Simulation summary

## Ga2In3P2As3(11-20) slab (R3m), 8.4 Å film
DFT-PBE results
electron affinity: 4.0 eV